Crystal; Space group; Case; Functional; Lowest Γ-point phonon frequency excluding acoustic modes (imaginary reported as negative) [cm⁻¹]
ordered Mg₀.₅Zn₀.₅O; R3m; +0.5% biaxial strain parallel to (0001); WC; 113.3
MoSSe; -; sheet; SevenNet-0 (machine-learned potential); 149.1
Cd1 Pb1 Se1 Te1; R3m; +1.6% uniaxial deformation along [0001]; LDA; 56.21
Fe7 Ir1 Mn1 Ni5; P4mm; -; MACE-MPA-0 (machine-learned potential); 42.92
Hf1 Nb1 O6 Sr2; P4/mmm; -; SevenNet-l3i5 (machine-learned potential); 31.96
K2CuBiBr6; Fm-3m; -; PET-MAD-S 1.6 (machine-learned potential); -41.09
In2 N1 Sb1; P4̄m2; -; PET-MAD-S 1.6 (machine-learned potential); 19.84
As1 I1 Mg2; R3m; -3% biaxial strain parallel to (0001); PET-OMAD-S (machine-learned potential); 35.05